According to AMSET without the carriers' screening of phonons (r2SCAN's bands fitted to HSE06's, with spin-orbit coupling), K₂Mg₃SiP₄ (Ibam) (temperature: 900, bands: hse06, carriers: holes, doping: 19) has a p-type carrier mobility at 900 K computed with AMSET of 3 cm2/V·s, a hole mobility μh at 900 K along the second-highest-mobility axis (AMSET) of 3 cm2/V·s, a POP share of the total hole scattering rate at 900 K (pure crystal) of 97 %, a polar optical phonon scattering rate of holes in the pure crystal at 900 K of 637.1 per ps, an AMSET-calculated mobility at 900 K for a hole concentration of 10¹⁹ cm⁻³ of 3 cm2/V·s and a p-type conductivity at p = 10¹⁹ cm⁻³ and 900 K (AMSET) of 4 S/cm.